Calculated properties

## fluorite-type LuH2 (Fm-3m), -0.75% biaxial strain in the (110) plane
r2SCAN results
lowest zone-centre optic mode frequency (negative when imaginary): 980.0 cm^-1

## HfPI (P3m1)
vdW-DF2 results
lowest zone-centre optic mode frequency (negative when imaginary): 59.34 cm^-1